Computed values

Calculations on HfVS4 [P-3m1, No. 164] with r²SCAN+D3(BJ)-ATM yield a formation energy of -1.43 eV/atom.

With HSE06, we obtain for ScMnPb [P4/nmm, No. 129] (remark: doubtful: it includes the strain energy of another functional's geometry) a formation energy of -0.18 eV/atom.

Calculations on Mo3Cr2 [P4/mmm, No. 123] with r²SCAN yield a formation energy of 0.18 eV/atom.

Calculations on Hf4Pd2AgAu5 [I4mm, No. 107] (I4mm configuration, 50% heteroatomic pairs) with MACE-MPA-0 (machine-learned potential) yield a formation energy of -0.62 eV/atom.

With PBEsol, we obtain for MgHgSn2O6 [R3, No. 146] a formation energy of -1.65 eV/atom.

With r²SCAN, we obtain for LaY5Bi6 [C2/m, No. 12] a formation energy of -1.17 eV/atom.

Calculations on Cr2TaNbC4 [Imma, No. 74] (Imma configuration, 62% heteroatomic pairs) with optPBE-vdW (remark: not the ground state; doubtful: it includes the strain energy of another functional's geometry) yield a formation energy of -0.23 eV/atom.

With PET-OMat-S (machine-learned potential), we obtain for MoFe2Ni5 [I4/mmm, No. 139] a formation energy of 0.03 eV/atom.

With r²SCAN, we obtain for SnPtTe4 [Imma, No. 74] a formation energy of -0.27 eV/atom.

Calculations on Ta2CoAg [Pmm2, No. 25] with PBEsol yield a formation energy of 0.23 eV/atom.

With revTPSS, we obtain for Sn2PtS6 [P-3m1, No. 164] (remark: doubtful: it includes the strain energy of another functional's geometry) a formation energy of -0.42 eV/atom.

Calculations on Sr2C3 [Pnnm, No. 58] with r²SCAN yield a formation energy of -0.23 eV/atom.

Calculations on MgCu2SnS4 [P-42m, No. 111] with rSCAN (remark: doubtful: it includes the strain energy of another functional's geometry) yield a formation energy of -0.75 eV/atom.

With PBEsol, we obtain for Pt5NiCu4 [P4/mmm] a formation energy of -0.11 eV/atom.

Calculations on KNp2S6 [Immm] with PBEsol yield a formation energy of -1.11 eV/atom.

Calculations on NiSiS [Pca21, No. 29] with MS-B86bl yield a formation energy of -0.35 eV/atom.

Calculations on TiMoSi2C4 [P3m1, No. 156] with PBEsol yield a formation energy of 0.05 eV/atom.

Calculations on TaWGe [P-62m, No. 189] with LDA (remark: doubtful: it includes the strain energy of another functional's geometry) yield a formation energy of -0.18 eV/atom.

With PBEsol, we obtain for VNbO4 [Cmmm, No. 65] a formation energy of -2.59 eV/atom.

With HSE06, we obtain for Ba3FeNb2O9 [P-3m1] (remark: doubtful: it includes the strain energy of another functional's geometry) a formation energy of -2.85 eV/atom.

Calculations on Nb2SSeTe2 [P3m1] (P3m1 order with 10% unlike pairs) with r²SCAN (remark: doubtful: it includes the strain energy of another functional's geometry) yield a formation energy of -0.80 eV/atom.

Calculations on CuAgPtNiAl4 [Pmmm, No. 47] with r²SCAN (remark: doubtful: it includes the strain energy of another functional's geometry) yield a formation energy of -0.47 eV/atom.

With WC, we obtain for LaPdCuCd [R3m, No. 160] (remark: doubtful: it includes the strain energy of another functional's geometry) a formation energy of -0.38 eV/atom.

With HSE06, we obtain for Ga4Bi3Sb [I4mm] (remark: doubtful: it includes the strain energy of another functional's geometry) a formation energy of 0.06 eV/atom.